At the HSE06@PBE level, the (100) surface of CdZn2S2Se (I-4m2) (7.9 Å film) shows an E_vac − E_CBM of 3.72 eV.